amorphous In-Ga-Zn oxide (In:Ga:Zn = 5:1:3), O atom (bonded to 3 In and 1 Zn; 3.80 Å from the defect) at an O vacancy holding two H (charge +2; as one H on metal and a hydroxyl; the missing O was bonded to 2 In and 1 Zn; nearest metals In at 2.0 Å, In at 2.1 Å, Zn at 2.3 Å, In at 3.2 Å and Zn at 3.3 Å) by r²SCAN (remark: such values missed their lab check; a learned potential made the glass) → quadrupole coupling C_Q of ¹⁷O -2.38 MHz, field-gradient asymmetry η 0.64
amorphous InGaO_x (In/Ga = 2/1), O atom (bonded to 2 In and 1 Ga; 2.92 Å from the defect) at an O vacancy holding one H (charge +1; as H on metal; the missing O was bonded to 2 In and 1 Ga; nearest metals In at 1.9 Å, In at 2.1 Å, Ga at 2.6 Å, Ga at 3.1 Å and Ga at 3.3 Å) by LAK on r2SCAN geometries (remark: such values missed their lab check; a learned potential made the glass) → quadrupole coupling C_Q of ¹⁷O 4.96 MHz
amorphous In-Ga-Zn-O (In:Ga:Zn = 10:1:1), O atom (bonded to 4 In; 3.02 Å from the defect) (the higher in coupling of 2 such) at an O vacancy (charge +2; the missing O was bonded to 4 In; nearest metals In at 2.1 Å, In at 2.3 Å, In at 2.7 Å, In at 2.9 Å and In at 3.2 Å) by LAK on r2SCAN geometries (remark: such values missed their lab check; a learned potential made the glass) → quadrupole coupling C_Q of ¹⁷O 3.09 MHz
amorphous InZnO_x (In/Zn = 2/1), O atom (bonded to 2 In and 1 Zn; 3.09 Å from the defect) at interstitial H (charge +1; as a hydroxyl; nearest metals In at 2.4 Å, In at 2.7 Å, In at 2.8 Å, In at 2.9 Å and In at 3.3 Å) by HSE06 on r2SCAN geometries (remark: such values missed their lab check; a learned potential made the glass) → quadrupole coupling C_Q of ¹⁷O 5.52 MHz
a-InGaZnO4 at a low density of 4.75 g/cm³, O atom (bonded to 1 In and 2 Ga; 2.72 Å from the defect) at an O vacancy holding one H (charge -1; as H on metal; the missing O was bonded to 2 Ga and 1 Zn; nearest metals Zn at 1.7 Å, Ga at 1.7 Å, Ga at 2.9 Å, Ga at 3.5 Å and In at 3.8 Å) by r²SCAN (remark: such values missed their lab check; a learned potential made the glass; metals trap two of the electrons, and in HSE06 such forms are almost never as stable as charge +1) → quadrupole coupling C_Q of ¹⁷O 5.05 MHz, field-gradient asymmetry η 0.72
amorphous In-Ga-Zn-O (In:Ga:Zn = 1:4:1), O atom (bonded to 3 Ga; 3.98 Å from the defect) at an O vacancy (charge 0; the missing O was bonded to 1 In and 1 Ga; nearest metals Ga at 1.6 Å, In at 1.7 Å, Ga at 2.8 Å, Zn at 3.0 Å and Ga at 3.7 Å) by r²SCAN (remark: such values missed their lab check; a learned potential made the glass) → quadrupole coupling C_Q of ¹⁷O 5.29 MHz, field-gradient asymmetry η 0.23
amorphous GaZnO_x (Ga/Zn = 2/1), O atom (bonded to 2 Ga and 1 Zn; 2.93 Å from the defect) at an O vacancy (charge +2; the missing O was bonded to 3 Ga; nearest metals Ga at 2.4 Å, Ga at 2.5 Å, Ga at 2.6 Å, Ga at 2.8 Å and Zn at 3.0 Å) by HSE06 on r2SCAN geometries (remark: such values missed their lab check; a learned potential made the glass; includes a lasting rearrangement of the glass) → quadrupole coupling C_Q of ¹⁷O 5.86 MHz
amorphous InZnO_x (In/Zn = 1/1), O atom (bonded to 2 In and 2 Zn; 3.34 Å from the defect) at an O vacancy holding two H (charge +2; as one H on metal and a hydroxyl; the missing O was bonded to 3 In and 1 Zn; nearest metals Zn at 1.9 Å, In at 2.2 Å, In at 2.2 Å, In at 2.7 Å and Zn at 3.3 Å) by HSE06 on r2SCAN geometries (remark: such values missed their lab check; a learned potential made the glass; the structure isn't a minimum in HSE06) → quadrupole coupling C_Q of ¹⁷O -2.87 MHz
amorphous InZnO_x (In/Zn = 1/3), O atom (bonded to 1 In and 3 Zn; 3.11 Å from the defect) at interstitial H (charge -1; as a hydroxyl; nearest metals In at 2.4 Å, Zn at 2.5 Å, Zn at 2.6 Å, Zn at 2.8 Å and Zn at 2.9 Å) by HSE06 on r2SCAN geometries (remark: such values missed their lab check; a learned potential made the glass; it may ionize in a larger cell; metals trap two of the electrons, and in HSE06 such forms are almost never as stable as charge +1; includes a lasting rearrangement of the glass) → quadrupole coupling C_Q of ¹⁷O -1.85 MHz
amorphous GaZnO_x (Ga/Zn = 1/5), O atom (bonded to 1 Ga and 3 Zn; 2.90 Å from the defect) at an O vacancy holding one H (charge +1; as H on metal; the missing O was bonded to 4 Zn; nearest metals Zn at 1.7 Å, Zn at 2.1 Å, Zn at 2.7 Å, Zn at 2.7 Å and Ga at 3.2 Å) by r²SCAN (remark: such values missed their lab check; a learned potential made the glass) → quadrupole coupling C_Q of ¹⁷O 2.34 MHz, field-gradient asymmetry η 0.21
amorphous In-Ga-Zn oxide (In:Ga:Zn = 1:2:1), O atom (bonded to 2 In, 1 Ga and 1 Zn; 3.13 Å from the defect) at an O vacancy (charge +2; the missing O was bonded to 1 In and 2 Ga; nearest metals In at 1.8 Å, Ga at 2.1 Å, Ga at 2.9 Å, Zn at 3.2 Å and Ga at 3.3 Å) by r²SCAN (remark: such values missed their lab check; a learned potential made the glass) → quadrupole coupling C_Q of ¹⁷O 2.23 MHz, field-gradient asymmetry η 0.52
amorphous InGaO_x (In/Ga = 1/2), O atom (neighbours Ga at 1.88 Å (which has 4 O), Ga at 1.89 Å (4 O), In at 2.27 Å (5 O); 2.92 Å from the defect) at an O vacancy holding one H (charge +1; as H on metal; the missing O was bonded to 2 In and 1 Ga; nearest metals Ga at 1.9 Å, In at 2.2 Å, In at 2.4 Å, Ga at 3.0 Å and Ga at 3.4 Å) by HSE06 on r2SCAN geometries (remark: such values missed their lab check; a learned potential made the glass) → quadrupole coupling C_Q of ¹⁷O 6.92 MHz, field-gradient asymmetry η 0.26
In2O3 (amorphous), O atom (bonded to 3 In at 2.05 to 2.07 Å), non-defective cell, melt-quench realization 3 by HSE06 on r2SCAN geometries (remark: such values missed their lab check; a learned potential made the glass) → quadrupole coupling C_Q of ¹⁷O 3.90 MHz
amorphous In-Ga-Zn oxide (In:Ga:Zn = 2:1:1), O atom (bonded to 3 In; 2.67 Å from the defect) at interstitial H (charge -1; as H on metal; nearest metals In at 1.8 Å, In at 1.9 Å, Ga at 2.8 Å, In at 3.4 Å and Ga at 3.5 Å) by HSE06 on r2SCAN geometries (remark: such values missed their lab check; a learned potential made the glass; usually not the lowest form at this charge) → quadrupole coupling C_Q of ¹⁷O 4.96 MHz
amorphous InGaO_x (In/Ga = 1/5), O atom (bonded to 3 Ga; 2.87 Å from the defect) at an O vacancy (charge 0; the missing O was bonded to 1 In and 3 Ga; nearest metals Ga at 1.3 Å, In at 2.2 Å, Ga at 2.4 Å, Ga at 3.0 Å and In at 3.5 Å) by LAK on r2SCAN geometries (remark: such values missed their lab check; a learned potential made the glass) → quadrupole coupling C_Q of ¹⁷O 5.44 MHz
amorphous InGaO_x (In/Ga = 1/1), O atom (bonded to 2 In and 2 Ga; 3.56 Å from the defect) at interstitial H (charge -1; as a hydroxyl; nearest metals Ga at 2.4 Å, Ga at 2.4 Å, Ga at 2.6 Å, In at 2.9 Å and In at 3.1 Å) by HSE06 on r2SCAN geometries (remark: such values missed their lab check; a learned potential made the glass; it may ionize in a larger cell; metals trap two of the electrons, and in HSE06 such forms are almost never as stable as charge +1; includes a lasting rearrangement of the glass) → quadrupole coupling C_Q of ¹⁷O 4.03 MHz